crystal & case & theory & remark & result \\
\hline
O vacancy with added NH near the interface of amorphous HfO2 on amorphous In2O3 & z = 5.4 Å into amorphous HfO2, with z = 0 at interface 1 & HISS & one site in one model; a nearby site is lower; a lower state of another sort isn't counted; a lower structure may be missing; the passivant doesn't stay bonded at the defect; includes a wider rearrangement of the stack; not checked against measurements & passivation reaction energy (negative if exothermic) exchanging atoms with N2 molecules and H2 molecules (Fermi level at mid-gap of amorphous In2O3) -0.43 eV; passivation reaction energy (negative if exothermic) from NH3, releasing H2 (Fermi level at mid-gap of amorphous In2O3) 0.80 eV \\
O vacancy with added NH near the interface of amorphous Al2O3 on amorphous InGaZnO4 & z = 2.4 Å into amorphous InGaZnO4, with z = 0 at interface 1 & DFT-r2SCAN & one site in one model; a nearby site is lower; a lower state of another sort isn't counted; a lower structure may be missing; not checked against measurements & passivation reaction energy (negative if exothermic) exchanging atoms with N2 molecules and H2 molecules (Fermi level at mid-gap of amorphous InGaZnO4) 0.32 eV; passivation reaction energy (negative if exothermic) from NH3, releasing H2 (Fermi level at mid-gap of amorphous InGaZnO4) 1.31 eV \\
Si dangling bond (backed by two Ge and one O) with added NH2 near the interface of HfO2/SiO2 on Si0.75Ge0.25(001) strained to Si & 0.4-Å depth in Si0.75Ge0.25 relative to interface 4, where the lower (001) face of Si0.75Ge0.25 meets SiO2 & DFT-HSE06 & one site in one model; the site was built around H, so may be tight; a lower structure may be missing; not checked against measurements & passivation reaction energy (negative if exothermic) exchanging atoms with N2 molecules and H2 molecules (Fermi level at mid-gap of Si0.75Ge0.25) -2.80 eV; passivation reaction energy (negative if exothermic) from NH3, releasing 1/2 H2 (Fermi level at mid-gap of Si0.75Ge0.25) -1.68 eV \\
O vacancy with added NH near the interface of amorphous SiO2 on amorphous InGaZnO4 & z = 3.3 Å into amorphous InGaZnO4, with z = 0 at interface 1 & DFT-r2SCAN & one site in one model; includes a wider rearrangement of the stack; a lower structure may be missing; the passivant doesn't stay bonded at the defect; an unsure charge correction; not checked against measurements & passivation reaction energy (negative if exothermic) exchanging atoms with N2 molecules and H2 molecules (Fermi level at mid-gap of amorphous InGaZnO4) 1.61 eV; passivation reaction energy (negative if exothermic) from NH3, releasing H2 (Fermi level at mid-gap of amorphous InGaZnO4) 2.60 eV \\
an O vacancy with added NH near the interface of amorphous Al2O3 on bixbyite In2O3(001) & 0.1 Å into the amorphous Al2O3 from interface 1 & HISS & one site in one model; a nearby site is lower; a lower state of another sort isn't counted; a lower structure may be missing; not checked against measurements & passivation reaction energy (negative if exothermic) exchanging atoms with N2 molecules and H2 molecules (Fermi level at mid-gap of bixbyite In2O3) 1.90 eV; passivation reaction energy (negative if exothermic) from NH3, releasing H2 (Fermi level at mid-gap of bixbyite In2O3) 3.12 eV \\
regular Si-Si bond with added NH near the interface of SiO2 on Si(001) (model 3) & 1.6 Å deep in Si, measured from interface 1 & DFT-HSE06 & one site in one model; a lower structure may be missing; not checked against measurements & passivation reaction energy (negative if exothermic) exchanging atoms with N2 molecules and H2 molecules (Fermi level at mid-gap of Si) -1.21 eV; passivation reaction energy (negative if exothermic) from NH3, releasing H2 (Fermi level at mid-gap of Si) -0.10 eV \\
O vacancy with added NH near the interface of amorphous HfO2 on amorphous In3GaZn2O8 & z = 0.5 Å into amorphous In3GaZn2O8, with z = 0 at interface 1 & DFT-HSE06 & one site in one model; a lower structure may be missing; not checked against measurements & passivation reaction energy (negative if exothermic) exchanging atoms with N2 molecules and H2 molecules (Fermi level at mid-gap of amorphous In3GaZn2O8) 0.20 eV; passivation reaction energy (negative if exothermic) from NH3, releasing H2 (Fermi level at mid-gap of amorphous In3GaZn2O8) 1.31 eV \\
Si dangling bond (backed by two Si and one O) with added NH2 near the interface of HfO2/SiO2 on Si(001) & top interface SiO2/Si(001), no. 1, 0.6 Å on the Si side & HISS & one site in one model; the site was built around H, so may be tight; a lower structure may be missing; not checked against measurements & passivation reaction energy (negative if exothermic) exchanging atoms with N2 molecules and H2 molecules (Fermi level at mid-gap of Si) -2.65 eV; passivation reaction energy (negative if exothermic) from NH3, releasing 1/2 H2 (Fermi level at mid-gap of Si) -1.42 eV \\